Calculated properties

Fm-3m Rh(111) on P63/mmc BaNiO3(10-10) was studied in r2SCAN+rVV10 (remark: this method failed a lab check: work of separation), where its work of separation W_sep equals 1.04 J m⁻².
cubic PbSe (110)/cubic SrO (100) was studied in r2SCAN+rVV10, where its work of separation W_sep equals 0.56 J m⁻², its d_min (film–substrate) equals 2.34 Å and its dipole potential step across the interface equals 1.36 eV.
Within r2SCAN+rVV10, tetragonal Mo2N (001)/monoclinic CuAl (001) is found to have a work of separation W_sep of 2.76 J m⁻², a d_min (film–substrate) of 1.97 Å and a work function difference (Mo2N minus CuAl) of -0.72 eV.
Within r2SCAN+rVV10, tetragonal ZrSiSe (001)/face-centered cubic Th (100) is found to have a work of separation W_sep of 1.89 J m⁻², a d_min (film–substrate) of 3.02 Å and a work function difference (ZrSiSe minus Th) of 1.32 eV.
tetragonal TiAl3 (001)/trigonal Mg3Sb2 (0001) was studied in r2SCAN+rVV10 (remark: this method failed a lab check: work of separation), where its work of separation W_sep equals 1.86 J m⁻².
Within r2SCAN+rVV10, β-DyH2 (111)/orthorhombic Ti6Ge5 (011) is found to have a work of separation W_sep of 1.90 J m⁻², a d_min (film–substrate) of 1.87 Å and a work function difference (DyH2 minus Ti6Ge5) of -1.29 eV.
cubic SrS (100)/cubic SrO (100) was studied in r2SCAN+rVV10, where its work of separation W_sep equals 0.42 J m⁻², its d_min (film–substrate) equals 2.55 Å and its dipole potential step across the interface equals 0.26 eV.
TaN (10-11) (P-62m)/tetragonal BaSe3 (001) was studied in r2SCAN+rVV10 (remark: this method failed a lab check: work of separation), where its work of separation W_sep equals 2.48 J m⁻².